- palladium ditelluride (PdTe2) (Pa-3), (001)-oriented surface, 9.8 Å thick film: PET-MAD-S 1.6 (machine-learned potential) surface formation energy 0.2 J/m2
- NiPdCoFe (Pm): EAM (force field) (remark: doubtful: it relaxed to a cell whose proportions differ from the given one's by over 8%) compression modulus 165 GPa
- Co2W2BAs (Pmn21), (100)-oriented surface, 3.4 Å thick film: GGA-PBEsol vacuum work function 4.6 eV
- hexagonal germanium oxide, H substitutional on O, 1 out of 18: r2SCAN+D3(BJ) total magnetic moment per cell 1 μ_B, max. atomic spin moment ms 0.116 μ_B
- ferroelectric LN (R3c), (11-20)-oriented surface, 5.1 Å thick film: GGA-PBEsol conduction band minimum below the vacuum level 3.2 eV [lab value: LiNbO3 (R3c): electron affinity 1.5 eV]
- zinc-blende GaBi (F-43m), neutral Bi interstitial, 32-atom cell, Ga-rich: MACE-MPA-0 (machine-learned potential) E_form 1.7 eV
- CsBe2BO3F2 (R32), neutral Be vacancy, 36-atom cell: rSCAN total magnetic moment per cell 2 μ_B, max. atomic spin moment ms 0.357 μ_B
- alpha-lithia, (111)-oriented surface, 13.2 Å thick film: GGA-PBE (remark: doubtful: it includes the strain energy of another functional's geometry) surface formation energy 0.5 J/m2
- In3P2As (I4/mmm): r²SCAN cell length a 3.936 angstrom, c-axis lattice parameter 16.68 angstrom
- ordered Cd0.75Zn0.25Se0.5Te0.5 (P3m1), (11-20)-oriented surface, 11.1 Å thick film: PBE0@PBE ionization potential 6.2 eV
- Al2ScLaO6 (Imm2), (100)-oriented surface, 7.9 Å thick film: GGA-PBEsol (remark: doubtful: the cell's symmetry or starting geometry may have kept it from a lower structure) ionization potential 6.3 eV
- zinc-blende hafnium monocarbide, (110)-oriented surface, 10.6 Å thick film: GGA-PBEsol conduction band minimum below the vacuum level 3.1 eV